Simulation summary

formula; case; functional; remark; log10 of the desorption rate constant in s⁻¹ (200 °C); log10 of the desorption rate constant in s⁻¹ (300 °C); log10 of the desorption rate constant in s⁻¹ (400 °C)
CH2CCHCCH adsorbed on Mo(321); -; detailed balance with unit sticking on rev-vdW-DF2; this method missed its lab check on binding energies; -43.4; -32.4; -24.7
C(CH2CH3)CH2CH2CH2CH ring adsorbed on Ni/Si-terminated NiSi(111); -; detailed balance with unit sticking on r²SCAN+rVV10//rev-vdW-DF2; the same calculation in rev-vdW-DF2 missed its lab check on binding energies; -0.2; 3.1; 5.4
HCN adsorbed on Ir(111); -; detailed balance with unit sticking on rev-vdW-DF2; this method missed its lab check on binding energies; 2.4; 5.0; 6.7
CH2NH/C54-TiSi2(111) (Si-terminated); -; detailed balance with unit sticking on RPBE//rev-vdW-DF2; the same calculation in rev-vdW-DF2 missed its lab check on binding energies; 8.2; 9.8; 11.0
CH2CHCHCH2* on Si-terminated t-MoSi2(112); -; detailed balance with unit sticking on r²SCAN+rVV10//rev-vdW-DF2; the same calculation in rev-vdW-DF2 missed its lab check on binding energies; -7.3; -2.9; 0.2
Al(Me-amd)(C2H5)2 adsorbed on Al/Co-terminated CoAl(110); Me-amd: N,N'-dimethylacetamidinate; detailed balance with unit sticking on rev-vdW-DF2; this method missed its lab check on binding energies; 1.2; 4.7; 7.2
cyclo-C(CH2CH3)CH2CH2CH2CH adsorbed on Ru(10-15); -; detailed balance with unit sticking on optB88-vdW//rev-vdW-DF2; the same calculation in rev-vdW-DF2 missed its lab check on binding energies; -4.2; -0.3; 2.4
SiH3Cl adsorbate on Ru/Si-terminated RuSi(110) in the CsCl structure; -; detailed balance with unit sticking on RPBE//rev-vdW-DF2; "the same calculation in rev-vdW-DF2 missed its lab check on binding energies; some starts fell apart, so it may be short-lived"; 6.9; 8.5; 9.7
cyclo-CH2CH2CH2CHCH adsorbed on Co(0001); -; detailed balance with unit sticking on r²SCAN+rVV10//rev-vdW-DF2; the same calculation in rev-vdW-DF2 missed its lab check on binding energies; 3.4; 5.8; 7.6
Rh(111) with adsorbed CH3CH2I; -; detailed balance with unit sticking on r²SCAN+rVV10//rev-vdW-DF2; "the same calculation in rev-vdW-DF2 missed its lab check on binding energies; the slab's lower magnetic state isn't used"; 0.1; 2.8; 4.7
CH3 adsorbed on Si-terminated NiSi2(111); -; detailed balance with unit sticking on r²SCAN+rVV10//rev-vdW-DF2; the same calculation in rev-vdW-DF2 missed its lab check on binding energies; -11.2; -6.4; -3.1
Cu(111) with adsorbed SiH2(CH3)2; -; detailed balance with unit sticking on r²SCAN+rVV10//rev-vdW-DF2; the same calculation in rev-vdW-DF2 missed its lab check on binding energies; 7.1; 8.6; 9.6
CH2CHCHCHCCH(ads) on Al-terminated CuAl2(001), θ phase; -; detailed balance with unit sticking on r²SCAN+rVV10//rev-vdW-DF2; the same calculation in rev-vdW-DF2 missed its lab check on binding energies; -17.8; -11.1; -6.5
Al(C2H5)Cl2 adsorbed on the (110) facet of Al3Ta with Al as the terminating layer; -; detailed balance with unit sticking on RPBE//rev-vdW-DF2; the same calculation in rev-vdW-DF2 missed its lab check on binding energies; 7.0; 8.8; 10.1
W(110) with adsorbed SiF(CH3)3; -; detailed balance with unit sticking on rev-vdW-DF2; this method missed its lab check on binding energies; 10.8; 11.6; 12.2
HF adsorbed on the (110) facet of Mo3Si with Si as the terminating layer; -; detailed balance with unit sticking on optB88-vdW//rev-vdW-DF2; the same calculation in rev-vdW-DF2 missed its lab check on binding energies; 11.6; 12.0; 12.2
NO* on Si-terminated t-WSi2(112); -; detailed balance with unit sticking on optB88-vdW//rev-vdW-DF2; "the same calculation in rev-vdW-DF2 missed its lab check on binding energies; the surface itself rearranges"; -11.0; -6.1; -2.7